DFT results

* orthorhombic Al5W3 (space group No. 47), on the lattice of Nb3Al5: rev-vdW-DF2 electronic DOS in a window of about ±0.2 eV centered on the Fermi energy 0.710 states/eV per atom